Within LC-ωPBE-D3(BJ)/SMD//B3LYP-D4, the Si(OSiH$_{3}$)(SiH$_{3}$)$_{2}$-SiH$_{3}$ + HF$_{2}$⁻ reaction in water (Si-Si cleavage, cluster model of Si under native SiO_x) (direct reaction in 1 M etchant without forming an adduct, 3 extra explicit solvent waters) (remark: this method missed its lab check; in ωB97M-V/SMD it lies below a neighboring minimum, so is no barrier from that side) is found to have a ΔG‡ of TS2 (2 H transfers) measured from the separated reactants at 25 °C of 92.8 kJ/mol. water attack on cluster-modeled SiO$_{2}$ (Si(OH)$_{3}$-OSiH$_{3}$) with Si-O bond rupture in aqueous solution (4 additional explicit water molecules, pure water, associative mechanism) was studied in B3LYP-D4/C-PCM (remark: this method missed its lab check), where its increase in Gibbs energy at 25 °C across the pair of points setting the barrier in ωB97M-V equals 92.4 kJ/mol. A free-standing (110) slab, 1.05 nm thick, of ruthenium monoaluminide in Pm$\bar{3}$m (slab of 5 atomic layers, ordered N adlayer (7.9 atoms/nm²) on the top surface) was studied in DFT (r2SCAN) (remark: magnetic here, unlike the bulk, perhaps spuriously), where its perpendicular offset Δz of N above the highest-lying atom of the film equals 1.00 Å, its closest contact distance from adsorbed nitrogen to any aluminum atom equals 1.90 Å and its closest contact distance from adsorbed nitrogen to any ruthenium atom equals 1.91 Å. Within r2SCAN+rVV10, a slab model of the monoclinic Hf$_{0.5}$Zr$_{0.5}$O$_{2}$ (011) surface (P21/c, free-standing, 16 cation layers) (plane-by-plane Hf/Zr ordering, uncovered surfaces) (remark: not checked against measurements) is found to have a σ$_{surf}$ along the 5.11 Å cell vector (tension-positive convention) of -1.51 N/m, a surface stress f$_{⊥}$ (perpendicular to the 5.11 Å cell edge, positive for tension) of 2.06 N/m and a surface shear stress magnitude along the 5.11 Å cell vector of 0.23 N/m. An O atom (bonded to 1 In, 1 Ga and 1 Zn; 3.79 Å from the defect) at interstitial H (charge -1; as a hydroxyl; nearest metals Zn at 2.5 Å, In at 2.6 Å, Zn at 2.6 Å, Zn at 2.9 Å and Zn at 3.0 Å) in amorphous In-Ga-Zn oxide (In:Ga:Zn = 1:1:2) was studied in HSE06 on r2SCAN geometries (remark: such values missed their lab check; a learned potential made the glass; it may ionize in a larger cell; metals trap two of the electrons, and in HSE06 such forms are almost never as stable as charge +1; includes a lasting rearrangement of the glass; the sign means little, as η is near 1), where its electric quadrupole coupling constant C_Q of the O-17 nucleus equals -2.87 MHz. Within rev-vdW-DF2, dissociation of adsorbed CH$_{2}$C(CH$_{2}$)NH$_{2}$ into adsorbed CH$_{2}$C(CH$_{2}$)NH and an adsorbed H atom on Ni-terminated δ-Ni$_{2}$Si(100) (axes b < a < c) (remark: this method missed its lab check) is found to have a forward activation barrier from the adsorbed reactant of 1.32 eV. the gas-phase DEA reaction GeOF$_{2}$ + e⁻ → GeF$_{2}$ + O⁻ was studied in r2SCAN-D4//ωB97X-D3(BJ) (remark: not checked against measurements), where its reaction threshold energy from thermochemistry at 0 K equals 1.57 eV. the reaction H$_{2}$O$_{2}$ + Hf(NH$_{2}$)$_{3}$(NHHf(NH$_{2}$)$_{3}$) → Hf(NH$_{2}$)$_{4}$ + Hf(NH$_{2}$)$_{3}$(OOH) in aqueous solution (in pure water, 1 M undissociated molecules, continuum solvation only) was studied in LC-ωPBE-D3(BJ)/SMD//B3LYP-D4 (remark: checked against only a few measurements), where its reaction Gibbs energy Δ$_{r}$G at 25 °C equals -60.4 kJ/mol. Within LAK on r2SCAN geometries, an O atom (neighbours Ga at 1.89 Å (which has 3 O), Zn at 1.98 Å (4 O), In at 2.09 Å (5 O); 2.6 Å from the defect) at an O vacancy (charge 0; the missing O was bonded to 2 In and 1 Ga; nearest metals Ga at 1.6 Å, In at 1.7 Å, In at 2.2 Å, Zn at 3.8 Å and In at 3.9 Å) in amorphous In-Ga-Zn oxide (In:Ga:Zn = 2:1:1) (remark: such values missed their lab check; a learned potential made the glass) is found to have an electric quadrupole coupling constant C_Q of the O-17 nucleus of 5.51 MHz and an EFG tensor asymmetry of 0.66. Within r2SCAN+rVV10, one Au atom on free-standing graphene bearing a double vacancy with 4 rim substitutions alternating between N and O (where the atom settles on the sheet) is found to have a Bader charge of Au of -0.10 e, an Au magnetic moment (Hirshfeld) of 0.21 μB, a net magnetic moment (spin) of 1 μB and a nearest-neighbor Au–C distance of 2.12 Å. An O atom (bonded to 1 Ga and 2 Zn at 1.80 to 1.94 Å) (the lower in coupling of 2 such) in amorphous Ga-Zn oxide (Ga:Zn = 1:2) (defect-free, quenched sample 2) was studied in LAK on r2SCAN geometries (remark: such values missed their lab check; a learned potential made the glass), where its electric quadrupole coupling constant C_Q of the O-17 nucleus equals 4.64 MHz. Hf$_{2}$Zn in I4/mmm (cell and coordinates from the r²SCAN meta-GGA) was studied in r2SCAN+SOC + Boltzmann transport with a constant mean free path (remark: the same calculation in r2SCAN missed its lab check), where its ordinary R$_{H}$ (B ∥ a, B → 0, 295 K) equals -3.62 ×10⁻¹⁰ m³/C, its 295 K low-field ordinary Hall coefficient (B along c, electrons negative, holes positive) equals -1.96 ×10⁻¹⁰ m³/C and its orientation-averaged normal Hall coefficient at 295 K (low field, negative for n-type conduction) equals -3.07 ×10⁻¹⁰ m³/C. Within scalar-relativistic PBE0, an isolated pair of neutral Sc and Zn atoms (lowest electronic state found, head-on collision, by centre-of-mass energy) (remark: not checked against measurements) is found to have a closest-approach distance at 1 eV of 2.164 Å, a closest-approach distance at 3 eV of 1.891 Å, a closest-approach distance at 10 eV of 1.556 Å, a closest-approach distance at 30 eV of 1.257 Å, a closest-approach distance at 100 eV of 0.966 Å and a closest-approach distance at 300 eV of 0.724 Å. gaseous Mg(NH2)(NEt2) (name: amido(diethylamido)magnesium) was studied in ωB97M-V without VV10//ωB97X-D3(BJ) (remark: not checked against measurements), where its static isotropic electronic polarizability α$_{iso}$ equals 14.2 Å³. an V(110) substrate with a pseudomorphic Rh coating was studied in r2SCAN+rVV10 (remark: this method missed its lab check on wetting; the program warned about an electronic state; the slab's magnetism may be an artefact), where its differential formation energy per atom of monolayer 1, unstrained bulk metal reference (wetting if negative) equals -0.78 eV, its formation energy of the first monolayer per unit area, from the bulk metal and the bare substrate equals -1.99 J m⁻² and its per-atom atomization energy of the first adsorbed monolayer, to free atoms and the bare substrate equals 6.56 eV. the gas-phase dissociative electron attachment e⁻ + AsBr3 → AsBr2⁻ + Br was studied in ωB97M-V//ωB97X-D3(BJ) (remark: not checked against measurements; a ground state's spin is unsure), where its reaction threshold energy from thermochemistry at 0 K equals 0.53 eV.